With a mean-field microkinetic model on optB88-vdW//rev-vdW-DF2 (worse than guessing on published processes), we obtain for thermal ALD of Rh on Rh(100) from Rh(acac)(CO)2, then O2, then H2 (doses: 10 Pa for 2 s then 100 Pa for 10 s then 100 Pa for 10 s, with 5 s purges, acac: acetylacetonate) (remark: this model missed its lab check; the model has no sink for the precursor's carbon, so any that stays limits growth; saturation is unsure, as dense layers rebuild the surface; self-limited growth) a net per-cycle Rh growth at 100 °C of 2.2 atoms/nm², a net per-cycle Rh growth at 200 °C of 3.6 atoms/nm², a net per-cycle Rh growth at 300 °C of 4.0 atoms/nm² and a net per-cycle Rh growth at 400 °C of 4.0 atoms/nm².